Computed values

Q: What does r²SCAN+rVV10 give for La5AuS4 (C2/m)?
A: The bulk modulus is 79 GPa.

Q: What does r²SCAN give for NaEr(SO4)2 (P21/m)?
A: The bulk modulus is 43 GPa.

Q: What does r²SCAN give for GdCuO2 (P63/mmc)?
A: The bulk modulus is 123 GPa.

Q: What does r²SCAN give for U2Re2C3 (C2/m)?
A: The bulk modulus is 170 GPa.